Computed values

[HSE06] rocksalt SrS: theoretical band gap = 3.46 eV; vs experimental value: band gap = 4.1 eV (298 K)
[GAM] V2Au (C2/m), (001) surface, 11.8 Å film: theoretical band gap = 0.00 eV
[r2SCAN] Ag4 Cu3 (I4mm), (100) facet, 5.6 Å thick film: theoretical band gap = 0.00 eV
[TASK] CoPt4Zn (P4/mmm): theoretical band gap = 0.00 eV
[r2SCAN] TaMo2CN2 (P-6m2), (11-20) surface, 5.8 Å film: theoretical band gap = 0.00 eV
[LDA+U] Co4 In1 O8 (F-43m), (001) facet, 12.2 Å thick film: theoretical band gap = 0.00 eV
[HSE06] Ag4 Mg2 Sr1 (I4/mmm), (100) facet, 10.7 Å thick film: theoretical band gap = 0.00 eV
[HSE06] O6 Sc2 Sn1 Sr1 (R3): theoretical band gap = 5.67 eV
[HSE06] YbPdZn, (001) film, about 8 Å thick, with Y for the outermost Yb: theoretical band gap = 0.00 eV
[mBEEF] Rb1 Sb2 (C2/m), (110) facet, 15.9 Å thick film: theoretical band gap = 0.00 eV
[AM05] As2 Ca2 Cs1 Rb1 (P4mm): theoretical band gap = 1.28 eV
[HSE06+D3(BJ)] Nb1 S8 Sn1 Ti2 (C2): theoretical band gap = 0.00 eV